Q: What does HSEsol+SOC give for Ni$_{2}$ZrTi in Amm2?
A: The DOS within ~0.2 eV of E$_{F}$ is 0.414 states/eV per atom and the average v$_{F}$ is 3.702 10⁵ m/s.

Q: What does HSE06 give for Pt$_{3}$LaP in P4mm?
A: The DOS within ~0.2 eV of E$_{F}$ is 0.445 states/eV per atom, the arithmetic mean of the Voigt and Reuss shear moduli is 64.70 GPa, the Hill-averaged Young's modulus is 172.0 GPa, the C$_{11}$ is 227.1 GPa, the C$_{12}$ is 125.3 GPa and the C$_{13}$ is 134.6 GPa.

Q: What does r2SCAN give for VO2 in Fm-3m?
A: The DOS within ~0.2 eV of E$_{F}$ is 0.628 states/eV per atom, the average v$_{F}$ is 1.478 10⁵ m/s, the near-E$_{F}$ spin polarization is 99.99 % and the largest on-site spin moment is 1.057 μB.

Task: estimate the LAK result for CrB-type vanadium monoboride (under uniaxial strain of -0.8% in the [010] direction).
Answer: DOS within ~0.2 eV of E$_{F}$ 0.287 states/eV per atom, average v$_{F}$ 4.075 10⁵ m/s, energy relative to the unstrained structure 1.303 meV per atom and applied uniaxial stress (σ > 0 for tension) -5.330 GPa

Q: What does HSE06 give for Au$_{4}$Pd$_{2}$La in I4/mmm (cell parameters taken from SrPd$_{2}$Au$_{4}$)?
A: The DOS within ~0.2 eV of E$_{F}$ is 0.346 states/eV per atom.

Q: What does HSE06 give for chromium tetraboride (CrB$_{4}$) in Immm (+0.8% (001) biaxial strain)?
A: The DOS within ~0.2 eV of E$_{F}$ is 0.073 states/eV per atom, the energy relative to the unstrained structure is 2.035 meV per atom and the avg. in-plane stress (+ = tension) is 5.455 GPa.

Q: What does PBEsol give for Co$_{2}$YBSi in I4mm (cell parameters taken from ScCo$_{2}$BSi)?
A: The DOS within ~0.2 eV of E$_{F}$ is 0.375 states/eV per atom, the ħω_p (directional average) is 5.005 eV, the Drude ħω_p (ab-plane component) is 4.162 eV, the ω$_{p}$ ∥ c is 6.365 eV, the product of resistivity and electron mean free path, averaged over directions is 11.10 10⁻¹⁶ Ω m² and the basal-plane resistivity scaling figure of merit (ρ$_{0λ}$) is 14.81 10⁻¹⁶ Ω m².

Q: What does HSE06 give for AlY$_{3}$N in Pm$\bar{3}$m (-0.8% (111) biaxial strain)?
A: The DOS within ~0.2 eV of E$_{F}$ is 0.346 states/eV per atom, the energy relative to the unstrained structure is 1.862 meV per atom and the avg. in-plane stress (+ = tension) is -1.760 GPa.

Task: estimate the OFR2 result for Y3PdAg2 in P-3m1 (on the lattice of Y3PdZn2).
Answer: DOS within ~0.2 eV of E$_{F}$ 0.630 states/eV per atom

Q: What does BEEF-vdW give for TiVS4 in P2/m (remark: doubtful: it relaxed to a cell whose proportions differ from the given one's by over 8%)?
A: The DOS within ~0.2 eV of E$_{F}$ is 0.461 states/eV per atom, the near-E$_{F}$ spin polarization is 77.72 % and the largest on-site spin moment is 1.006 μB.

Task: estimate the r2SCAN result for SnAgZr in F$\bar{4}$3m.
Answer: DOS within ~0.2 eV of E$_{F}$ 0.602 states/eV per atom, average v$_{F}$ 4.726 10⁵ m/s, ħω_p (directional average) 4.131 eV and product of resistivity and electron mean free path, averaged over directions 14.38 10⁻¹⁶ Ω m²

Q: What does mBEEF give for Zr$_{2}$N in I4$_{1}$/amd (+1.5% (001) biaxial strain)?
A: The DOS within ~0.2 eV of E$_{F}$ is 0.445 states/eV per atom, the energy relative to the unstrained structure is 7.475 meV per atom and the avg. in-plane stress (+ = tension) is 4.940 GPa.